Computed values

Task: estimate the HSE06-D3(BJ)//r2SCAN+rVV10 result for the reaction O-[C3H9Si]* + Mo(NtBu)2(NMe2)2 → O-Mo(NtBu)2(NMe2)* + [C3H9Si]NMe2 (Mo(NtBu)2(NMe2)2 = bis(tert-butylimido)bis(dimethylamido)molybdenum) at a full inhibitor layer of (dimethylamino)trimethylsilane (bound by SiMe3(NMe2) + H* → SiC3H9* + C2H7N; 2.8 per nm²), less one molecule per cell, on a-SiO2 slab with 4.1 surface OH per nm² (1.45 nm² periodic slab model) (remark: not checked against measurements; one patch of a glass that a learned potential made; the slab has a lower form).
Answer: reaction energy (from the separated reactants to the adsorbed products) 0.98 eV and reaction energy (from the separated reactants to the separated products) 0.36 eV

Q: What does r2SCAN meta-GGA give for an In atom (neighbours O at 2.13, 2.17, 2.18, 2.21, 2.21 and 2.24 Å; nearest metal Zn at 2.96 Å; 4.85 Å from the defect) at an O vacancy (charge +1; the missing O was bonded to 1 In and 3 Zn; nearest metals In at 2.2 Å, Zn at 2.2 Å, Zn at 2.3 Å, Zn at 2.5 Å and Zn at 3.7 Å) in amorphous In-Ga-Zn-O (In:Ga:Zn = 2:1:2) (remark: a learned potential made the glass; it may ionize in a larger cell; this form is never the stable one in HSE06)?
A: The net s spin on the atom (in its PAW sphere) is 0.004 electrons, the net p spin on the atom (in its PAW sphere) is 0.000 electrons and the net d spin on the atom (in its PAW sphere) is 0.000 electrons.

Task: estimate the HSE06 hybrid DFT result for wz-AlN:Ca,Hf with 4.17% Ca and 4.17% Hf as percentages of all cation sites (stress-free, Al44Ca2Hf2N48 SQS supercell, one configuration) (remark: the same calculation in r2SCAN+rVV10 missed its lab check).
Answer: optical permittivity perpendicular to c 4.29 and optical permittivity along c 4.49

Task: estimate the r2SCAN+rVV10 result for an O atom (bonded to C, and to Ru of the surface) of intact adsorbed EtCOOH on adsorbate-free Ru(0001) (areal coverage of 0.99 per square nanometer).
Answer: bond length O-C 1.24 Å, bond length O-Ru (to the surface) 2.14 Å and height above the adsorbate-free surface's top heavy atom 2.1 Å

Q: What does HSE06+rVV10 on r2SCAN+rVV10 geometries give for one Hf adatom on unsupported monolayer graphene bearing a divacancy in the 555-777 configuration (remark: the same calculation in r2SCAN+rVV10 missed its lab check)?
A: The binding energy (at its deepest site, against the free atom, positive if bound) is 4.25 eV, the energy relative to the free atom (at the transition state for passing through) is -0.42 eV, the energy relative to an adatom on the pristine sheet (at its deepest site) is -2.63 eV and the energy relative to an adatom on the pristine sheet (at the transition state for passing through) is 1.21 eV.

Q: What does B3LYP-D4/C-PCM give for the aqueous oxidation of the Si-Ge bond of SiH2(OH)-Ge(GeH3)3 (a cluster model of SiGe) by peracetic acid (3 further explicit waters, etchant at 1 mol/L, multistep oxidation) (remark: this method missed its lab check; ωB97M-V's barriers for Ge and SiGe are far above those from measured etch rates)?
A: The Gibbs energy rise at 25 °C (between the two points that set ωB97M-V's barrier) is 60.3 kJ/mol.

Task: estimate the DLPNO-CCSD(T)/CBS//B3LYP-D4 plus ωB97M-V/SMD solvation result for the rupture of the Ge–H bond of the Ge model cluster GeH(GeH3)2–H by HF(aq) (with 3 extra water molecules treated explicitly, 1 mol L⁻¹ etchant, direct pathway involving no adduct) (remark: this method missed its lab check).
Answer: Gibbs energy of the reactant complex relative to the separated reactants (25 °C) 31.8 kJ/mol, Gibbs energy of the transition state relative to the separated reactants (Ge-F forms, Ge-H breaks and 4 H transfers, 25 °C) 168.3 kJ/mol and Gibbs energy of the product complex relative to the separated reactants (25 °C) 21.7 kJ/mol

Task: estimate the r2SCAN on r2SCAN+rVV10 geometries result for a C atom (in C2H5; bonded to 2 H and C, and to Si of the surface) of reacted C2H4 (turned into C2H5 (with H from the slab, on Si)) on hydrogen-passivated Si(111) surface with one H per outermost Si atom (areal coverage of 0.87 per square nanometer) (remark: other products may be lower).
Answer: Bader charge of C (ground state) -0.66 e, Bader charge of C (with the core hole, counting its charge) -1.37 e and adsorbate's gain of Bader electrons with the core hole (which overstates the charge transfer) 0.30

Task: estimate the r2SCAN meta-GGA result for an O atom (of a hydroxyl; neighbours Zn at 1.99 Å (which has 4 O), Zn at 2.05 Å (4 O), In at 2.50 Å (4 O); H at 0.974 Å; 0.97 Å from the defect) at interstitial H (charge -1; as a hydroxyl; nearest metals Zn at 2.5 Å, Zn at 2.5 Å, In at 2.6 Å, Ga at 2.7 Å and Ga at 2.9 Å) in amorphous InGaZnO4 of low density (5.53 g/cm³) (remark: such values missed their lab check; a learned potential made the glass; metals trap two of the electrons, and in HSE06 such forms are almost never as stable as charge +1).
Answer: quadrupole coupling C_Q of ¹⁷O -5.29 MHz and field-gradient asymmetry η 0.34

Q: What does LAK on r2SCAN geometries give for an H atom (neighbours Ga at 1.88 Å (which has 3 O), In at 2.38 Å (5 O); nearest O at 2.54 and 2.55 Å; H at 0.936 Å) at an O vacancy holding two H (charge +1; as H2; the missing O was bonded to 1 In and 2 Ga; nearest metals Ga at 1.9 Å, Ga at 2.2 Å, In at 2.4 Å, Ga at 3.3 Å and Ga at 3.6 Å) in amorphous In-Ga-O with In:Ga = 1:5 (remark: not checked against measurements; a learned potential made the glass; this form is never the stable one in HSE06)?
A: The isotropic ¹H hyperfine coupling is 279 MHz, the principal ¹H hyperfine value (smallest in size) is 268 MHz, the principal ¹H hyperfine value (middle in size) is 272 MHz and the principal ¹H hyperfine value (largest in size) is 296 MHz.

Task: estimate the PBE0-D3(BJ)//ωB97X-D3(BJ) result for the gas-phase dissociation Rh(hfac)(C2H4) → Rh(C2H4) + hfac (hfac: hexafluoroacetylacetonato) (remark: not checked against measurements).
Answer: bond dissociation energy at 0 K 3.71 eV

Task: estimate the HSE06 hybrid DFT result for polar orthorhombic (Pca21) ZrO2 with Mo on 12.5% of the cation sites and compensating vacancies on 6.25% of the cation sites (stress-free, one quasi-random Zr26Mo4O64 cell) (remark: not checked against measurements; the polar phase is strongly distorted).
Answer: mean optical permittivity 4.66